Computed values

formula & system & theory & remark & thermodynamic threshold (T = 0 K) [eV] \\
\hline
gas-phase dissociative ionization e⁻ + Si(OMe)2 → Si(OMe)⁺ + OCH3 + 2 e⁻ & - & CCSD(T)//ωB97X-D3(BJ) & not checked against measurements & 11.04 \\
gas-phase ion-pair dissociation e⁻ + MoCl₄I → MoCl₄⁺ + I⁻ + e⁻ & - & B2GP-PLYP-D3(BJ)//ωB97X-D3(BJ) & not checked against measurements & 6.68 \\
the gas-phase dissociative electron attachment e⁻ + W(NtBu)2(NMe2)2 → W(NtBu)2(NMe2) + NMe2⁻ & - & PBE0-D3(BJ)//ωB97X-D3(BJ) & not checked against measurements & 3.22 \\
gas-phase dissociative electron attachment e⁻ + GeMeCl2 → GeMeCl⁻ + Cl & - & r²SCAN-D4//ωB97X-D3(BJ) & not checked against measurements & 1.71 \\
dissociative electron capture by gaseous GaHBr₂ to give GaHBr⁻ and atomic bromine & - & r²SCAN-D4//ωB97X-D3(BJ) & not checked against measurements & 1.78 \\
the gas-phase dissociative ionization e⁻ + HfF4(OMe2) → HfF4⁺ + Me2O + 2 e⁻ & - & B2GP-PLYP-D3(BJ)//ωB97X-D3(BJ) & not checked against measurements & 15.23 \\
gas-phase dissociative ionization e⁻ + MoCp2Me → MoCpMe⁺ + Cp + 2 e⁻ & - & ωB97M-V//ωB97X-D3(BJ) & not checked against measurements & 10.35 \\
gas-phase electron-impact dissociative ionization Ni(OAc) + e⁻ → Ni⁺ + OAc + 2e⁻ & - & PBE0-D3(BJ)//ωB97X-D3(BJ) & not checked against measurements & 11.56 \\
Mn⁺ production in the gas phase through e⁻ + MnO → Mn⁺ + O + 2e⁻ & - & B2GP-PLYP-D3(BJ)//ωB97X-D3(BJ) & not checked against measurements & 10.58 \\
gas-phase dissociative electron attachment e⁻ + AsCl2(NHtBu) → AsCl(NHtBu)⁻ + Cl & - & B2GP-PLYP-D3(BJ)//ωB97X-D3(BJ) & not checked against measurements & 1.92 \\
IrO(OH)₂ + O⁻ channel of DEA to gaseous IrO₂(OH)₂ & - & ωB97M-V//ωB97X-D3(BJ) & not checked against measurements; unsure, as CCSD(T) disagrees & 1.47 \\
gas-phase ion-pair formation e⁻ + SnH2(py) → SnH2⁻ + pyridine⁺ + e⁻ & py: pyridine & PBE0-D3(BJ)//ωB97X-D3(BJ) & not checked against measurements & 8.66 \\
the gas-phase ion-pair formation e⁻ + PbOF → PbO⁺ + F⁻ + e⁻ & - & CCSD(T)//ωB97X-D3(BJ) & not checked against measurements & 8.60 \\
gas-phase ion-pair formation e⁻ + Nb(OMe)2 → Nb(OMe)⁺ + OCH3⁻ + e⁻ & - & ωB97M-V//ωB97X-D3(BJ) & not checked against measurements & 9.73 \\
ionizing electron–GeCl₃(OH) collision in the gas phase that yields the GeCl₃ cation, a neutral OH fragment and 2 free electrons & - & r²SCAN-D4//ωB97X-D3(BJ) & not checked against measurements & 12.55 \\
the gas-phase dissociative electron attachment e⁻ + Si(SiMe3)Cl3 → SiCl3⁻ + SiMe3 & - & ωB97M-V//ωB97X-D3(BJ) & not checked against measurements & 0.64 \\
gas-phase electron-impact dissociative ionization C₂F₅Cl + e⁻ → CF₃⁺ + CF₂Cl + 2e⁻ & parent molecule: chloropentafluoroethane & B2GP-PLYP-D3(BJ)//ωB97X-D3(BJ) & this method's mean absolute error is over its lab check's limit & 12.89 \\
gas-phase dissociative ionization e⁻ + SiMe2Br → SiMeBr + CH3⁺ + 2 e⁻ & - & CCSD(T)//ωB97X-D3(BJ) & not checked against measurements & 12.16 \\
the gas-phase dissociative electron attachment e⁻ + InCl2(StBu) → InCl2 + StBu⁻ & - & ωB97M-V//ωB97X-D3(BJ) & not checked against measurements & 0.89 \\
gas-phase ion-pair dissociation e⁻ + SiF₂Cl₂ → SiF₂Cl⁺ + Cl⁻ + e⁻ & - & CCSD(T)//ωB97X-D3(BJ) & not checked against measurements & 9.94 \\
gas-phase dissociative ionization e⁻ + GeMe3(OSiH3) → GeMe3 + SiH3O⁺ (rearranged) + 2 e⁻ & - & B2GP-PLYP-D3(BJ)//ωB97X-D3(BJ) & not checked against measurements & 11.02 \\
O-atom loss on electron ionization of gaseous ReOF₃ (products: ReF₃⁺ + O + 2 e⁻) & - & ωB97M-V//ωB97X-D3(BJ) & not checked against measurements & 15.01 \\
electron-induced ion-pair dissociation of gaseous GaH(PH₃) into PH₃⁺ and GaH⁻ & - & B2GP-PLYP-D3(BJ)//ωB97X-D3(BJ) & not checked against measurements & 9.87 \\
gas-phase ion-pair formation e⁻ + ScCl2(OMe) → ScCl2⁻ + OCH3⁺ (rearranged) + e⁻ & - & B2GP-PLYP-D3(BJ)//ωB97X-D3(BJ) & not checked against measurements & 10.85 \\
electron-induced heterolytic cleavage of gas-phase NbS into the Nb cation and the S anion & - & r²SCAN-D4//ωB97X-D3(BJ) & not checked against measurements; an atom's spin-orbit lowering may be too small & 10.33 \\
dissociative ionization of gaseous GaHBr into GaBr + H⁺ + 2 e⁻ by electron impact & - & CCSD(T)//ωB97X-D3(BJ) & not checked against measurements & 14.56 \\
the gas-phase dissociative ionization e⁻ + GaMe2(OMe) → GaMe(OMe) + CH3⁺ + 2 e⁻ & - & B2GP-PLYP-D3(BJ)//ωB97X-D3(BJ) & not checked against measurements & 12.90 \\
I-atom loss on electron ionization of gaseous AlHI (products: AlH⁺ + I + 2 e⁻) & - & PBE0-D3(BJ)//ωB97X-D3(BJ) & not checked against measurements & 10.52 \\
gas-phase dissociative ionization e⁻ + AuMe(CNMe) → Au(CNMe) + CH3⁺ + 2 e⁻ & CNMe: methyl isocyanide & B2GP-PLYP-D3(BJ)//ωB97X-D3(BJ) & not checked against measurements & 13.27 \\
gas-phase dissociative ionization e⁻ + BCl3(py) → BCl3 + pyridine⁺ + 2 e⁻ & py: pyridine & r²SCAN-D4//ωB97X-D3(BJ) & not checked against measurements & 9.92 \\
the gas-phase dissociative electron attachment e⁻ + LaCl2(SH) → LaCl2⁻ + SH & - & ωB97M-V//ωB97X-D3(BJ) & not checked against measurements & 2.77 \\
the gas-phase dissociative electron attachment e⁻ + TeCl3 → TeCl2 + Cl⁻ & - & ωB97M-V//ωB97X-D3(BJ) & not checked against measurements & -2.05 \\